{"formula": "TiTaN3", "sg": "Cmcm", "xc": "r2SCAN meta-GGA", "formation energy [eV/atom]": -1.36}
{"formula": "K2VBr4", "sg": "Cmmm", "xc": "r²SCAN+U", "formation energy [eV/atom]": -1.62}
{"formula": "Fe2Co2Al", "sg": "R-3m", "xc": "r2SCAN meta-GGA", "formation energy [eV/atom]": -0.28}
{"formula": "YPaPt2", "sg": "Pmma", "xc": "r2SCAN meta-GGA", "formation energy [eV/atom]": -1.18}
{"formula": "NbNi2Be3", "sg": "P6/mmm", "xc": "r2SCAN meta-GGA", "formation energy [eV/atom]": -0.22}
{"formula": "Zr2MnIrSi2", "sg": "Pmn2_1", "xc": "r2SCAN meta-GGA", "formation energy [eV/atom]": -0.99}
{"formula": "NbF3", "sg": "Ibam", "xc": "r2SCAN meta-GGA", "formation energy [eV/atom]": -2.96}
{"formula": "K3Cu4F12", "sg": "P4/mmm", "xc": "r2SCAN meta-GGA", "formation energy [eV/atom]": -2.23}
{"formula": "LiZnScN2", "sg": "P3m1", "xc": "r²SCAN+rVV10", "formation energy [eV/atom]": -1.10}
{"formula": "Rb2Cd5In3O10", "sg": "Pm", "xc": "r2SCAN meta-GGA", "formation energy [eV/atom]": -1.45}
{"formula": "YPt2Si2", "sg": "I4/mmm", "xc": "r2SCAN meta-GGA", "formation energy [eV/atom]": -1.09}
{"formula": "TbPt4Cd3", "sg": "I4/mmm", "xc": "r2SCAN meta-GGA", "formation energy [eV/atom]": -0.62}
{"formula": "LiVO3", "sg": "Ama2", "xc": "r²SCAN+rVV10", "formation energy [eV/atom]": -2.49}
{"formula": "Gd2PuO6", "sg": "Immm", "xc": "r2SCAN meta-GGA", "formation energy [eV/atom]": -3.31}
{"formula": "CuAgC6I2", "sg": "R3m", "xc": "r²SCAN+rVV10", "formation energy [eV/atom]": -0.06}
{"formula": "Hf2Ag", "sg": "I4/mmm", "xc": "r2SCAN meta-GGA", "formation energy [eV/atom]": -0.10}
{"formula": "K2Mg2BiSb", "sg": "P4mm", "xc": "rev-vdW-DF2", "formation energy [eV/atom]": -0.58}
{"formula": "MgZn3Se4", "sg": "P-43m", "xc": "r²SCAN+rVV10", "formation energy [eV/atom]": -0.97}
{"formula": "SrZrF6", "sg": "P4_2/m", "xc": "r2SCAN meta-GGA", "formation energy [eV/atom]": -4.15}
{"formula": "Mg3Fe9Ti4O24", "sg": "P1", "xc": "r²SCAN+U", "formation energy [eV/atom]": -2.35}
{"formula": "RbAu2Br6Cl", "sg": "P-1", "xc": "r²SCAN+rVV10", "formation energy [eV/atom]": -0.60}
{"formula": "Gd5H7S4", "sg": "R3m", "xc": "DFT (PBE)", "formation energy [eV/atom]": -1.31}
{"formula": "Lu(OH)Cl2", "sg": "P-1", "xc": "r²SCAN+D4", "formation energy [eV/atom]": -2.40}
{"formula": "Hf2Te", "sg": "C2/m", "xc": "r²SCAN+rVV10", "formation energy [eV/atom]": -0.59}
{"formula": "Na3AuO2", "sg": "C2/m", "xc": "r2SCAN meta-GGA", "formation energy [eV/atom]": -1.20}
{"formula": "RbFeO(SO4)", "sg": "P2_1", "xc": "HSE06 hybrid DFT", "formation energy [eV/atom]": -1.75}
{"formula": "CoTeO4", "sg": "I4_1md", "xc": "r²SCAN+U", "formation energy [eV/atom]": -1.22}
{"formula": "Sc2ClF5", "sg": "Pm", "xc": "r²SCAN+rVV10", "formation energy [eV/atom]": -3.93}
{"formula": "Fe3RhN4", "sg": "I-42m", "xc": "r2SCAN meta-GGA", "formation energy [eV/atom]": 0.07}
{"formula": "La2Ru2Br", "sg": "Amm2", "case": "no spin", "xc": "r²SCAN+rVV10", "formation energy [eV/atom]": -0.79}
{"formula": "BaCo4SnO7", "sg": "I-4", "xc": "PBE+U", "formation energy [eV/atom]": -1.71}
{"formula": "andradite (Ca3Fe2Si3O12)", "xc": "r²SCAN+U", "formation energy [eV/atom]": -2.97, "experiment": "formation enthalpy = -5763.3 kJ/mol (andradite, 298 K, calorimetry and phase equilibria)"}